Computed values

According to DFT-r2SCAN, Ba3OsN3 [P63/m] has a total magnetic moment per atom of 0.00 μB per atom.
At the DFT-r2SCAN level, Na₄GaAl₂Si₃O₁₂Cl [#9] shows a total magnetic moment per atom of 0.00 μB per atom.
At the r2SCAN+U level, xanthiosite (trinickel bis(arsenate)) shows a total magnetic moment per atom of 0.00 μB per atom.
At the r2SCAN+rVV10 level, CuPS [#62] shows a total magnetic moment per atom of 0.00 μB per atom.
According to DFT-r2SCAN, ScHfRh2 [Fm-3m] has a total magnetic moment per atom of 0.00 μB per atom.
At the r2SCAN+rVV10 level, rock-salt gallium monotelluride [#225] shows a total magnetic moment per atom of 0.00 μB per atom.
At the revTPSS level, FeCo₇ [#225] shows a total magnetic moment per atom of 1.77 μB per atom.
According to DFT-r2SCAN, luzonite-type InGa3P4 [P-43m] has a total magnetic moment per atom of 0.00 μB per atom.
At the DFT-r2SCAN level, Ti₅Ga₃O [#193] (remark: the magnetic order is undecided) shows a total magnetic moment per atom of 0.00 μB per atom.
At the DFT-r2SCAN level, Bi₃W₂AsO₁₂ [#1] shows a total magnetic moment per atom of 0.00 μB per atom.
At the r2SCAN+rVV10 level, LiTb₂Bi₄ [#115] (remark: 4f moments left out) shows a total magnetic moment per atom of 0.00 μB per atom.
At the DFT-r2SCAN level, LiSc₄Ni₃ [#139] shows a total magnetic moment per atom of 0.00 μB per atom.